Computed values

(SF3)(BF4) (space group P212121) | BSE on r2SCAN | linear dichroism of the S K edge: 1.01 Mb | depth of the S K edge's first peak under the conduction band by the Bethe-Salpeter equation: 7.7 eV